Simulation summary

Task: estimate the PBEsol result for Sn₆AgPd (No. 2).
Answer: N(E) within ~0.2 eV of E_F 0.427 states/eV per atom

Task: estimate the LDA+U result for WNa₃O₄ (No. 121) (remark: doubtful: a missing or small moment may come from starting with too little spin, or none).
Answer: N(E) within ~0.2 eV of E_F 0.459 states/eV per atom

Q: What does rev-vdW-DF2 give for Ti3SSe5 (Cm)?
A: The N(E) within ~0.2 eV of E_F is 0.298 states/eV per atom.

Q: What does mBEEF give for B8 AlAs (+2% (0001) biaxial strain, out-of-plane dimension fixed)?
A: The N(E) within ~0.2 eV of E_F is 0.126 states/eV per atom, the strain energy is 9.683 meV per atom and the mean in-plane stress σ_∥ (positive = tensile) is 4.304 GPa.